Computed values

Within PBEsol+DMFT, MoRh8 intermetallic (I4/mmm) (-3% (001) biaxial strain, out-of-plane dimension fixed) is found to have a largest lasting moment of a d shell in the paramagnet of 0.091 μB, a largest instantaneous moment of a d shell of 1.764 μB and a mass enhancement of the quasiparticles of 1.177.

Within PBEsol+DMFT, NiAu2Sn4 intermetallic (C2/m) is found to have a largest lasting moment of a d shell in the paramagnet of 0.024 μB, a largest instantaneous moment of a d shell of 0.952 μB and a mass enhancement of the quasiparticles of 1.052.

Within PBEsol+DMFT, MnIrCoAl (P4/nmm) (+0.8% uniaxial strain along [001]) is found to have a largest lasting moment of a d shell in the paramagnet of 3.484 μB and a largest instantaneous moment of a d shell of 3.665 μB.

Zn2V3MnO8 (R-3m) (-0.75% biaxial strain in the (0001) plane) was studied in PBEsol+DMFT, where its largest lasting moment of a d shell in the paramagnet equals 4.560 μB and its largest instantaneous moment of a d shell equals 4.613 μB.

Within PBEsol+DMFT, RhCo6Pt intermetallic (P4/mmm) ((100) in-plane biaxial strain of -4.5%) is found to have a largest lasting moment of a d shell in the paramagnet of 0.781 μB, a largest instantaneous moment of a d shell of 1.636 μB and a mass enhancement of the quasiparticles of 2.111.

Within PBEsol+DMFT, Fe8Zn intermetallic (I4/mmm) is found to have a largest lasting moment of a d shell in the paramagnet of 1.996 μB and a largest instantaneous moment of a d shell of 2.457 μB.

manganese boride (MnB) (Cmcm) (+3% (001) biaxial strain, out-of-plane dimension fixed) was studied in PBEsol+DMFT, where its largest lasting moment of a d shell in the paramagnet equals 1.345 μB, its largest instantaneous moment of a d shell equals 2.291 μB and its mass enhancement of the quasiparticles equals 3.280.

MnPt9Au2 intermetallic (P4/mmm) ((100) in-plane biaxial strain of -1.5%) was studied in PBEsol+DMFT, where its largest lasting moment of a d shell in the paramagnet equals 3.991 μB and its largest instantaneous moment of a d shell equals 4.096 μB.

Within PBEsol+DMFT, IrCo3Ag (R3m) is found to have a largest lasting moment of a d shell in the paramagnet of 1.101 μB, a largest instantaneous moment of a d shell of 1.718 μB and a mass enhancement of the quasiparticles of 2.465.

Ba2CuFeO3S (P4/nmm) ((100) in-plane biaxial strain of -1.2%) was studied in PBEsol+DMFT, where its largest lasting moment of a d shell in the paramagnet equals 4.672 μB and its largest instantaneous moment of a d shell equals 4.703 μB.

Co2Ag3Ir3 intermetallic (Amm2) (in the Co2Ag3Cu3 lattice) was studied in PBEsol+DMFT, where its largest lasting moment of a d shell in the paramagnet equals 0.645 μB, its largest instantaneous moment of a d shell equals 1.595 μB and its mass enhancement of the quasiparticles equals 1.508.

La6Co2Ni intermetallic (P-31m) was studied in PBEsol+DMFT, where its largest lasting moment of a d shell in the paramagnet equals 0.006 μB, its largest instantaneous moment of a d shell equals 1.385 μB and its mass enhancement of the quasiparticles equals 1.031.

SrPdFeAs2 (F222) (+1.6% uniaxial strain along [001]) was studied in PBEsol+DMFT, where its largest lasting moment of a d shell in the paramagnet equals 1.936 μB and its largest instantaneous moment of a d shell equals 2.393 μB.

Within PBEsol+DMFT, ZrMnZn3Hg intermetallic (R3m) is found to have a largest lasting moment of a d shell in the paramagnet of 2.255 μB and a largest instantaneous moment of a d shell of 2.887 μB.

Within PBEsol+DMFT, MnFe2Ga intermetallic (P4/mmm) (remark: not the ground state) is found to have a largest lasting moment of a d shell in the paramagnet of 2.442 μB and a largest instantaneous moment of a d shell of 2.932 μB.

HfVS3Te (P3m1) ((0001) in-plane biaxial strain of +3%) was studied in PBEsol+DMFT, where its largest lasting moment of a d shell in the paramagnet equals 1.337 μB, its largest instantaneous moment of a d shell equals 2.159 μB and its mass enhancement of the quasiparticles equals 2.450.